| formula | symmetry | theory | density of states at the Fermi level [per eV per atom] |
|---|---|---|---|
| monoclinic Y₅Cu | C2/m, no. 12 | DFT (r2SCAN) | 0.88 |
| monoclinic Hf₂RhAs | P2₁/m, no. 11 | DFT (r2SCAN) | 0.59 |
| Cu2F3 | Imm2 | r2SCAN+U | 0.44 |
| hexagonal Ti₄GaAsN₂ | P6̄m2, no. 187 | DFT (r2SCAN) | 0.44 |
| Zn2GaTe4 | I-42m | r2SCAN+rVV10 | 0.54 |
| CaRhPt | Imma | DFT (r2SCAN) | 0.48 |
| orthorhombic Ba₆Au₅ | Immm, no. 71 | DFT (r2SCAN) | 0.84 |
| Y2NbRh5Zn2 | P4/mbm | DFT (r2SCAN) | 0.36 |
| MnCu6Au2 | C2/m | DFT (r2SCAN) | 0.32 |
| cubic FeRuIrGe | F4̄3m, no. 216 | DFT (r2SCAN) | 0.54 |
| tetragonal HfNbSn | I4mm, no. 107 | DFT (r2SCAN) | 0.51 |
| tetragonal Hf₃Pt₁₂Zn | P4/mmm, no. 123 | DFT (r2SCAN) | 0.42 |
| AgAu5 | Cmmm | DFT (r2SCAN) | 0.26 |
| tetragonal TaNb₂Mo₃ | P4/mmm, no. 123 | DFT (r2SCAN) | 0.57 |
| orthorhombic Ti₄Mo₃Zn | Pmmm, no. 47 | DFT (r2SCAN) | 1.09 |
| monoclinic Ba₄PdGa | C2/c, no. 15 | DFT (r2SCAN) | 0.55 |